Simulation summary

We ran G0W0@ωB97X-D3(BJ)//ωB97X-D3(BJ) on gaseous CuCp(py) (name: (cyclopentadienyl)(pyridine)copper) (remark: not checked against measurements) and found that its binding energy of occupied level 25 (counted from the highest, with levels of like energy grouped) is 30.0 eV.

We ran G0W0@ωB97X-D3(BJ)//ωB97X-D3(BJ) on gaseous IrCp(CO)(SMe2) (name: carbonyl(cyclopentadienyl)(dimethyl sulfide)iridium) (remark: not checked against measurements) and found that its binding energy of occupied level 25 (counted from the highest, with levels of like energy grouped) is 22.5 eV, its binding energy of occupied level 26 (counted from the highest, with levels of like energy grouped) is 23.1 eV, its binding energy of occupied level 27 (counted from the highest, with levels of like energy grouped) is 25.5 eV, its binding energy of occupied level 28 (counted from the highest, with levels of like energy grouped) is 27.0 eV and its binding energy of occupied level 29 (counted from the highest, with levels of like energy grouped) is 32.7 eV.